[rev-vdW-DF2] InSH (Pm), under uniaxial strain of +1% in the [001] direction: electron effective mass = 0.31 m_e
[RPA@PBEsol] ruthenium zirconium niobium nitride RuZrNbN2 (R3m) (remark: doubtful: it includes the strain energy of another functional's geometry): formation energy = -0.76 eV/atom
[DFT-HSE06] Nb3W5 intermetallic (Im-3m), ε_biax = -3.6% in the (001) plane, all other strains zero: calculated band gap = 0.00 eV
[DFT-r2SCAN] TiP-type HfAs (P63/mmc), +1% biaxial strain in the (0001) plane: density of states within about 0.2 eV of the Fermi level = 0.297 states/eV per atom, energy relative to the unstrained cell = 2.317 meV/atom, mean in-plane stress, positive in tension = 1.857 GPa
[r2SCAN-L] Ti3Nb3Ir2 intermetallic (Pmm2): formation energy = -0.54 eV/atom
[DFT-HSE06] nickel cobalt silicide Ni6CoSi7 (P4/mmm), -0.5% (100) biaxial strain: volume = 10.8 Å³/atom
[DFT-PBEsol] strontium calcium bismuth oxide SrCa4Bi2O2 (Pmm2): formation energy = -1.82 eV/atom
[DFT-PBEsol] yttrium gold zinc germanide YAuZn2Ge (I4mm): volume = 18.3 Å³/atom